Simulation summary

[DD-PBE0 on HSE06 geometries] 4H-carborundum, vacancy–P defect pair (Va_Si–P_Si), 4H polytype, charge -2, spin 1/2, on the hexagonal site of Si and the quasi-cubic site of Si, about C1 symmetry: total carbon spin population = 0.95 electrons, total phosphorus spin population = 0.00 electrons, total silicon spin population = 0.05 electrons
[hybrid DFT (HSE06)] diamond cubic Si (Fd-3m), C on Si's site next to interstitial C, charge 0, spin 1, about D2d symmetry: total carbon spin population = 1.25 electrons, total silicon spin population = 0.75 electrons
[DD-PBE0 on HSE06 geometries] α-quartz silicon(IV) oxide (P3₂21), Sn–C defect pair (Sn_Si–C_O), q = -1, S = 1/2, approximately C1 symmetry: total carbon spin population = 0.84 electrons, total oxygen spin population = 0.10 electrons, total silicon spin population = 0.04 electrons, total tin spin population = 0.02 electrons
[hybrid DFT (HSE06)] cubic diamond (carbon), Cu on a lattice site, charge -1, spin 1, about C2v symmetry: total carbon spin population = 1.40 electrons, total copper spin population = 0.60 electrons